Calculations on e + RhBr(CO) → CO + RhBr+ + 2e (dissociative ionization, gas phase) with r2SCAN-D4//ωB97X-D3(BJ) (remark: not checked against measurements) yield a thermochemical threshold energy at 0 K of 10.83 eV. Calculations on barium metatitanate in P4mm, tetragonal (tetragonal perovskite structure, in tension along [110], other stresses relaxed) with PBEsol (remark: in r2SCAN the structure is unstable, or nearly so, even before it's strained) yield a true tensile stress (at 15% tensile strain) of 31.1 GPa, a true tensile stress (at 17.5% tensile strain) of 34.6 GPa, a true tensile stress (at 20% tensile strain) of 37.7 GPa, a true tensile stress (at 22.5% tensile strain) of 40.3 GPa, a true tensile stress (at 25% tensile strain) of 42.7 GPa and a true tensile stress (at 27.5% tensile strain) of 44.6 GPa. With ωB97M-V//PBE0-D3(BJ), we obtain for the gas-phase reaction Si(NEtMe)4 → Si(NEtMe)3 + NEtMe (remark: not checked against measurements) a bond dissociation enthalpy at 298 K of 423.8 kJ/mol, a Gibbs energy of reaction at 298 K and 1 bar of 359 kJ/mol, a Gibbs energy of reaction at 500 K and 1 bar of 315 kJ/mol and a Gibbs energy of reaction at 700 K and 1 bar of 271 kJ/mol. With transition-state theory on ωB97M-V//PBE0-D3(BJ) with Lindemann falloff, we obtain for the gas-phase reaction SiH2I2 → SiHI + HI (remark: this method missed its lab check on main-group rates; the saddle lies below the separated products) a log10 of the rate constant in s⁻¹ (300 °C, in 100 Pa of N2) of -8.7. With LAK on r2SCAN geometries, we obtain for an O atom (bonded to 3 In and 1 Ga; to 3 In without the defect; 3.59 Å from the defect) at interstitial H (charge -1; as H on metal; nearest metals Zn at 1.6 Å, Zn at 1.7 Å, In at 3.2 Å, In at 3.4 Å and Zn at 3.4 Å) in amorphous InGaZnO4 of low density (5.53 g/cm³) (remark: such values missed their lab check; a learned potential made the glass; usually not the lowest form at this charge) a quadrupole coupling C_Q of ¹⁷O of -3.21 MHz. With r2SCAN+rVV10//rev-vdW-DF2, we obtain for the reaction MoO(OH)Br2* → MoOBr2* + OH* on Mo(111) (remark: this method puts whole depositions too far uphill) a reaction energy (each species adsorbed separately) of -0.24 eV. With r2SCAN+rVV10, we obtain for In adatom on porous free-standing graphene lacking one six-atom ring, the 6 dangling-bond edge atoms each capped by one F (remark: this method missed its lab check; may not be converged) an energy relative to the free atom (at the transition state for passing through) of -0.47 eV, an energy relative to bulk In (at the transition state for passing through) of 2.18 eV and an energy relative to an adatom on the pristine sheet (at the transition state for passing through) of 0.47 eV. With r2SCAN+rVV10//rev-vdW-DF2, we obtain for the reaction Pt(CH3)2(CO)2* + H* → Pt(CH3)(CO)2* + CH4* on Si-terminated PtSi(011) (axes b < a < c) (remark: the same calculation in rev-vdW-DF2 missed its lab check) an activation barrier from the separately adsorbed reactants of 1.23 eV. With r2SCAN+rVV10, we obtain for an unsupported 16-cation-layer Hf0.5Zr0.5O2 (112) slab cleaved from the tetragonal P42/nmc phase (indexed on a 3.6 × 3.6 × 5.2 Å cell, Hf and Zr in alternate planes, bare) (remark: not checked against measurements; it may have no barrier to the lower form; only metastable) an effective coordination number in cation layer 1 (counted from the surface, mean of both faces) of 5.2, an effective coordination number in cation layer 2 (counted from the surface, mean of both faces) of 5.9, an effective coordination number in cation layer 3 (counted from the surface, mean of both faces) of 6.6, an effective coordination number in cation layer 4 (counted from the surface, mean of both faces) of 6.3, an effective coordination number in cation layer 5 (counted from the surface, mean of both faces) of 6.7 and an effective coordination number in cation layer 6 (counted from the surface, mean of both faces) of 6.6. With r2SCAN+rVV10, we obtain for the reaction Al-O + NH3 → Al-NH2 + H-O of one molecule with one Al-O bond in non-crystalline Al2O3 (at one 1.77 Å bond picked as typical, with the attacked Al bonded to 4 O, and the leaving O to 3 Al at angles of 115° and 118° to the bond, at the transition state) (remark: a learned potential made the glass; other bonds change too; the attacked bond doesn't fully break; a higher saddle may lie on the way) a distance from the attacked Al to the leaving O of 1.87 Å, a distance from the attacked Al to the molecule's N of 2.61 Å, a distance from the molecule's N to the transferred H of 1.80 Å and a distance from the leaving O to the transferred H of 0.99 Å. Calculations on rutile TiO2 ((110) film clamped to the lattice of IrO2, space group Cmm2) with HSE06 on r2SCAN+rVV10 geometries (remark: not checked against measurements) yield a calculated band gap of 3.7 eV. With r2SCAN+rVV10, we obtain for the reaction Si-O + H2 → Si-H + H-O of one molecule with one Si-O bond in a-SiO2 with OH:Si = 1:6 (Si36O75H6 cell) (at one 1.63 Å bond picked for a low transition state, with the attacked Si bonded to 4 O, and the leaving O to 2 Si at an angle of 138° to the bond) (remark: this method missed its lab check on reaction energies; the glass is a bond-switching model) a reaction energy (from the free gas and the empty glass, negative if favourable) of 0.82 eV. Calculations on a Si atom (bonded to 1 O at 1.65 Å and 3 N at 1.65 to 1.75 Å; 1.6 Å from the defect's centre; 0.3 Å into the amorphous SiO2 from the interface) at an O vacancy (charge 0; 1.4 Å into the amorphous SiO2 from the interface) in a stack of SiO2/Si3N4 interface with PBEsol ΔSCF on HSE06 geometries (remark: atoms' shifts narrowly missed their lab check; one small model of the interface; atoms move off their sites; the frozen core made Si's shifts 12% too large in test molecules; includes this model's interface dipole) yield a core-level Si 2p binding-energy shift (relative to the mean line inside the amorphous Si3N4 without the defect) of -0.36 eV, an initial-state part of the Si 2p shift (relative to the mean line inside the amorphous Si3N4 without the defect) of -0.64 eV and a final-state (screening) part of the Si 2p shift (relative to the mean line inside the amorphous Si3N4 without the defect) of 0.28 eV. Calculations on an isolated pair of neutral Mg and Cs atoms (lowest electronic state found) with scalar-relativistic r2SCAN yield an energy of the next electron configuration found above the lowest (0.2 Å apart) of 0.15 eV, an energy of the next electron configuration found above the lowest (0.25 Å apart) of 0.33 eV, an energy of the next electron configuration found above the lowest (0.3 Å apart) of 0.32 eV, an energy of the next electron configuration found above the lowest (0.35 Å apart) of 0.03 eV, an energy of the next electron configuration found above the lowest (0.4 Å apart) of 0.24 eV and an energy of the next electron configuration found above the lowest (0.5 Å apart) of 0.24 eV. Calculations on an isolated neutral Cr–In atom pair (lowest electronic state found, spin-unrestricted) with scalar-relativistic r2SCAN yield an expectation value of S² (1.2 Å apart) of 8.76, an expectation value of S² (1.3 Å apart) of 4.82, an expectation value of S² (1.4 Å apart) of 4.65, an expectation value of S² (1.5 Å apart) of 4.61, an expectation value of S² (1.6 Å apart) of 9.15 and an expectation value of S² (1.8 Å apart) of 9.21. Calculations on the reaction Si-CH3 + HCl → Si-Cl + CH4 of one molecule with one Si-CH3 bond in OSG (SiCOH) with one methyl group per three Si atoms (modeled as Si30C10O55H30) (at one 1.84 Å bond picked as typical, with the attacked Si bonded to 3 O and 1 C, and the leaving C to 3 H and 1 Si at angles of 107°, 113° and 114° to the bond) with r2SCAN on r2SCAN+rVV10 geometries (remark: barely checked against measurements; the glass is a bond-switching model; probably about 0.2 eV too low, to judge by coupled cluster on molecules) yield a transition-state energy (relative to the free gas and the empty glass) of 1.92 eV and an activation barrier (from the molecule's lowest state beside the bond) of 2.14 eV. Calculations on Ge–O bond scission by H3PO4 in water for Ge(GeH3)3–OH (a cluster model of Ge) (3 further explicit waters, etchant at 1 mol/L, an alternative to the lowest path found, direct path with no adduct) with ωB97M-V/C-PCM//B3LYP-D4 (remark: this method missed its lab check; rough, as a constrained structure stands in for a saddle) yield a Gibbs energy barrier at 25 °C (largest rise from the reactants or any minimum reached first) of 96.6 kJ/mol. Calculations on one Ni atom on free-standing monolayer 1H-MoS2 with a 21.8° tilt boundary of pentagons and heptagons, with S-S bonds with RPBE on r2SCAN+rVV10 geometries (remark: the same calculation in r2SCAN+rVV10 missed its lab check) yield a binding energy (at its deepest site, against the free atom, positive if bound) of 4.64 eV, an energy relative to the free atom (at the transition state for passing through) of -3.44 eV, an energy relative to an adatom on the pristine sheet (at its deepest site) of -1.99 eV and an energy relative to an adatom on the pristine sheet (at the transition state for passing through) of -0.79 eV. Calculations on In4 Pd2 Y5 in Pbam, orthorhombic (r2SCAN structure, axes c < a < b) with PBEsol yield a ballistic conductance per area (across the (111) plane) of 0.392 ×10¹⁵ S/m². With PBEsol, we obtain for Ni_Ti in rock-salt titanium(IV) carbide in Fm-3m, cubic (remark: not checked against measurements) a change in formation energy at a hydrostatic volume change of -1.5% of -74 meV, a change in formation energy at a hydrostatic volume change of +1.5% of 70 meV, a change in formation energy at -2% biaxial strain in the (001) plane of -167 meV, a change in formation energy at +2% biaxial strain in the (001) plane of 130 meV, a change in formation energy at -1% strain under uniaxial stress along [100] of -32 meV and a change in formation energy at +1% strain under uniaxial stress along [100] of 28 meV. With r2SCAN, we obtain for an ordered alloy with Fe substituting for 1 of 8 Al atoms in aluminium nitride in P63mc, hexagonal (wurtzite structure, neutral Al7FeN8 cell of symmetry P3m1, in shear on (10-10) along [-12-10], other stresses relaxed) (remark: on a k-mesh that may miss the band edges) a calculated band gap (from the highest filled to the lowest empty level, so zero if the guest adds carriers, at 0% shear strain) of 1.79 eV, a calculated band gap (from the highest filled to the lowest empty level, so zero if the guest adds carriers, at 1.4% shear strain) of 1.74 eV, a calculated band gap (from the highest filled to the lowest empty level, so zero if the guest adds carriers, at 3.5% shear strain) of 1.66 eV, a calculated band gap (from the highest filled to the lowest empty level, so zero if the guest adds carriers, at 7% shear strain) of 1.53 eV, a calculated band gap (from the highest filled to the lowest empty level, so zero if the guest adds carriers, at 10.5% shear strain) of 1.40 eV and a calculated band gap (from the highest filled to the lowest empty level, so zero if the guest adds carriers, at 14% shear strain) of 1.28 eV. Calculations on CCHCC_ads on ruthenium (10-15) with rev-vdW-DF2 yield a shortest bond from adsorbate C to surface Ru of 1.98 Å, a longest C-C bond length within the adsorbate of 1.43 Å and a C-H bond length within the adsorbate of 1.10 Å. Calculations on an In atom (neighbours O at 2.13, 2.13, 2.16, 2.22, 2.23 and 2.28 Å; nearest metal Zn at 3.03 Å; 5.09 Å from the defect) at an O vacancy (charge +1; the missing O was bonded to 4 In; nearest metals In at 1.9 Å, In at 2.1 Å, In at 2.3 Å, In at 2.8 Å and Zn at 3.8 Å) in In-Ga-Zn oxide (amorphous, 3:1:1 metal atomic ratio) with r2SCAN (remark: a learned potential made the glass; the structure isn't a minimum in HSE06; this form is never the stable one in HSE06) yield a net s spin on the atom (in its PAW sphere) of 0.002 electrons, a net p spin on the atom (in its PAW sphere) of 0.002 electrons and a net d spin on the atom (in its PAW sphere) of 0.001 electrons. With HSE06 on r2SCAN geometries, we obtain for an O atom (bonded to 1 Ga and 2 Zn at 1.83 to 1.93 Å) in In-Ga-Zn oxide (amorphous, 5:1:3 metal atomic ratio) (defect-free, quenched sample 3) (remark: such values missed their lab check; a learned potential made the glass) a quadrupole coupling C_Q of ¹⁷O of 4.53 MHz.